formula; system; functional; remark; result
β-Si3N4(0001) with 6.0 NH2 and 6.0 NH per nm²; reaction N-H* + AlMe2(OiPr) → N-AlMe(OiPr)* + CH4 (first ligand exchange), 1.50 nm² cell; r²SCAN+rVV10; -; "transition-state interatomic distance of the H–C bond made in the reaction 1.43 Å; transition-state interatomic distance of the Al–N bond made in the reaction 1.89 Å; d(N–H) at the TS (bond cleaved) 1.35 Å; d(Al–C) at the TS (bond cleaved) 2.17 Å; lower bound on the imaginary vibrational wavenumber of the transition state 1372 1/cm"
α-cristobalite SiO2(101) with 4.9 single silanols per nm²; "reaction O-GaMe2* → O-Ga(CH2)* + CH4 (hydrogen transfer between ligands; following O-H* + GaMe3 → O-GaMe2* + CH4; the grafted Ga is bonded to one O and one OH of the surface), 1.63 nm² cell"; r²SCAN+rVV10; -; "transition-state interatomic distance of the H–C bond made in the reaction 1.37 Å; d(C–H) at the TS (bond cleaved) 1.63 Å; d(Ga–C) at the TS (bond cleaved) 2.26 Å; lower bound on the imaginary vibrational wavenumber of the transition state 1461 1/cm"
Si(100)-2×1 slab with one NH2 on every dimer atom on one side of the row and one H on every dimer atom on the other; reaction N-H* + AlMe2(OiPr) → N-AlMe(OiPr)* + CH4 (first ligand exchange), 1.18 nm² cell; r²SCAN+rVV10; -; "TS bond length of the new H-C bond 1.44 Å; TS bond length of the new Al-N bond 1.90 Å; TS bond length of the scissile N-H bond 1.34 Å; TS bond length of the scissile Al-C bond 2.15 Å; lower bound for the imaginary frequency ν‡ at the saddle point 1390 1/cm"
amorphous TiO2 with 4.1 OH per nm²; reaction O-H* + Ru(cymene)(chd) → O-Ru(chd)(cymene·H)* (Ru(cymene)(chd) = (1,3-cyclohexadiene)(p-cymene)ruthenium), 1.46 nm² cell; r²SCAN+rVV10; one patch of a glass that a learned potential made; "dTS(H–C) of the bond formed in the reaction 1.38 Å; dTS(Ru–O) of the bond formed in the reaction 2.22 Å; dTS(O–H) of the bond cleaved in the reaction 1.24 Å; lower bound on the magnitude of the imaginary vibrational frequency at the transition state 1280 1/cm"